crystal; case; method; remark; result
a-Al2O3 with a surface OH coverage of 7.2 per nm²; "reaction O-H* + MoO2Cl2 → O-MoO2Cl* + HCl at a full inhibitor layer of 1,2-ethanedithiol (bound by ethanedithiol + OH* → C2H5S2* + H2O; 2.7 per nm²), less one molecule per cell,, supercell area of 1.11 nm²"; HSE06-D3(BJ)//r2SCAN+rVV10; "not checked against measurements; one patch of a glass that a learned potential made; the slab has a lower form"; "transition-state energy (relative to the separated reactants) -0.50 eV; activation barrier (from the adsorbed state) 1.12 eV; reaction energy (from the separated reactants to the adsorbed products) -1.18 eV; reaction energy (from the separated reactants to the separated products) -0.56 eV"
a-HfO2 with a surface OH coverage of 6.7 per nm²; "reaction [C5H7O2]* + Hf(NEtMe)4 → NEtMe* + [C5H7O2]Hf(NEtMe)3* (Hf(NEtMe)4 = tetrakis(ethylmethylamido)hafnium) at a full inhibitor layer of acetylacetone (enol) (bound by Hacac + OH* → C5H7O2* + H2O; 3.3 per nm²), less one molecule per cell,, supercell area of 1.19 nm²"; optB88-vdW//r2SCAN+rVV10; "not checked against measurements; from a constrained structure, not a true saddle; one patch of a glass that a learned potential made"; transition-state energy (relative to the separated reactants) 1.03 eV
bare ruthenium(0001); "reaction HfCl4 → HfCl3* + Cl* at a full inhibitor layer of HCOOH (bound by HCOOH → CHO2* + ½ H2; 7.6 per nm²), less one molecule per cell,, supercell area of 1.57 nm²"; optB88-vdW//r2SCAN+rVV10; "not checked against measurements; a lower path may exist; from a constrained structure, not a true saddle; the inhibitors move aside, over an unknown barrier; the top may be a constrained point on the way into the layer"; "transition-state energy (relative to the separated reactants) -0.08 eV; shift of the transition-state energy by the inhibitor (inhibited less uninhibited surface, each at its best site) 2.17 eV"
amorphous SiO2 with 4.1 OH per nm²; "reaction C5H13O2Si* + H2 → C5H14O2Si + H* at a full inhibitor layer of trimethoxy(propyl)silane (bound by Si(nPr)(OMe)3 + H* → SiC5H13O2* + CH4O; 2.8 per nm²), 1.45 nm² cell"; ωB97M-V//r2SCAN+rVV10; "r2SCAN+rVV10 missed its lab check on layers' densities and losses; one patch of a glass that a learned potential made; the slab has a lower form"; "transition-state energy (relative to the separated reactants) 2.64 eV; largest barrier from a minimum on the path itself 2.66 eV; reaction energy (from the separated reactants to the adsorbed products) 1.49 eV; reaction energy (from the separated reactants to the separated products) 2.19 eV; desorption energy of the gaseous product 0.70 eV"